Simulation summary

crystal & space group & method & result \\
\hline
Y3Pd2Ga9 & Immm & r2SCAN meta-GGA & mass per unit volume 7.31 g/cc; decomposition energy ΔEd (compound minus competing phases) -7 meV per atom; E_coh 4.01 eV per atom; density of states at the Fermi level 0.20 per eV per atom \\
Ba3Si6O9N4 & P3 & diffusion Monte Carlo on cohesion (with LDA's fixed nodes) & diffusion Monte Carlo cohesive energy 6.24 eV per atom \\
NiCd & Fd-3m & r2SCAN meta-GGA & site magnetic moment (max.) 0.64 μB; net magnetization 0.18 T; abs((N_↑ − N_↓)/(N_↑ + N_↓)) at EF 23 %; energetic preference for ferromagnetism over the lowest-lying alternative ordering 14 meV per magnetic atom \\
BeB2C2 & Pmmn & r2SCAN meta-GGA & bulk elastic modulus 202 GPa \\